First-principles data

## wurtzite ZnSe (P63mc)
r²SCAN results
energy to dissolve one formula unit of the magnesium compound in the host: 86 meV per formula unit
energy to dissolve one formula unit of the host in the rock-salt magnesium compound: 738 meV per formula unit
energy of the random half-and-half alloy on the host's lattice, above the two compounds: 16 meV per formula unit